Computed values

We ran rigid-ion Morse (force field) on ordered Ge0.5Si0.5O2 (space group P21212) (+2.4% (100) biaxial strain, out-of-plane dimension fixed) and found that its strain energy is 20.21 meV atom⁻¹ and its half-trace of the in-plane stress tensor (compression negative) is 14.22 GPa.

When CdHgSSe (space group R3m) (ε_[0001] = +2.4%, uniaxial) is calculated with PBEsol, the strain energy is 3.042 meV atom⁻¹ and the uniaxial normal stress (compression negative) is 1.541 GPa.

We ran r2SCAN on a sheet of HfTiS2Se2 (-1.6% biaxial strain in its plane) and found that its strain energy is 6.045 meV atom⁻¹ and its mean in-plane 2D stress (positive = tensile) is -1.664 N/m.

When BiGeSb3Te7 (space group P3m1) (-3.6% biaxial strain parallel to (0001)) is calculated with rev-vdW-DF2, the strain energy is 19.33 meV atom⁻¹ and the half-trace of the in-plane stress tensor (compression negative) is -2.778 GPa.

We ran PET-OMAD-S+D3(BJ) (machine-learned potential) on α-NaOH (space group Cmcm) (+1.8% shear strain between [100] and [010]) and found that its strain energy is -0.798 meV atom⁻¹ and its shear stress is -0.686 GPa.

We ran PBE on Al3P2As (space group P3m1) (+0.5% uniaxial strain along [0001]) and found that its strain energy is 0.230 meV atom⁻¹ and its uniaxial normal stress (compression negative) is 0.685 GPa.

When ordered CdSe0.25Te0.75 (space group P3m1) (-1% biaxial strain parallel to (0001)) is calculated with bond-order (force field), the strain energy is 1.513 meV atom⁻¹ and the half-trace of the in-plane stress tensor (compression negative) is -0.759 GPa.

We ran PET-OMat-S (machine-learned potential) on rutile GeO2 (space group P42/mnm) (-0.75% uniaxial strain along [110]) and found that its strain energy is 0.659 meV atom⁻¹ and its uniaxial normal stress (compression negative) is -2.865 GPa.

When AlAs2Ga3N2 (space group Cmm2) (-2% biaxial strain parallel to (001)) is calculated with MACE-MPA-0 (machine-learned potential) (remark: doubtful: it relaxed to a cell whose proportions differ from the given one's by over 8%), the strain energy is 3.363 meV atom⁻¹ and the half-trace of the in-plane stress tensor (compression negative) is -1.637 GPa.

When karrooite (MgTi2O5) (space group Cmcm) (+3% biaxial strain in the (001) plane) is calculated with PBE, the strain energy is 21.09 meV atom⁻¹ and the half-trace of the in-plane stress tensor (compression negative) is 9.525 GPa.

When ordered Ta0.25Nb0.75N (space group P-6m2) (+1.5% biaxial strain parallel to (0001)) is calculated with PET-OMAD-S (machine-learned potential), the strain energy is 8.951 meV atom⁻¹ and the half-trace of the in-plane stress tensor (compression negative) is 8.708 GPa.

When CaF2Na2O (space group P4/mmm) (ε_[001] = +0.5%, uniaxial) is calculated with PET-MAD-S 1.6+D3(BJ) (machine-learned potential), the strain energy is 0.203 meV atom⁻¹ and the uniaxial normal stress (compression negative) is 0.813 GPa.

When berlinite (aluminium phosphate) (ε_[11-20] = -1.5%, uniaxial) is calculated with CHGNet 0.3.0 (machine-learned potential), the strain energy is 0.397 meV atom⁻¹ and the uniaxial normal stress (compression negative) is -0.662 GPa.

We ran Stillinger-Weber (force field) on 10H-ZnS (space group P63mc) (+1.6% biaxial strain in the (0001) plane) and found that its strain energy is 2.920 meV atom⁻¹ and its half-trace of the in-plane stress tensor (compression negative) is 1.477 GPa.

When sodium niobium oxide (space group R3m) (+2.4% biaxial strain parallel to (0001)) is calculated with r2SCAN+rVV10, the strain energy is 12.18 meV atom⁻¹ and the half-trace of the in-plane stress tensor (compression negative) is 6.517 GPa.

When AlAsGa3P3 (space group Cm) (+0.8% biaxial strain parallel to (001)) is calculated with PBE, the strain energy is 0.973 meV atom⁻¹ and the half-trace of the in-plane stress tensor (compression negative) is 0.976 GPa.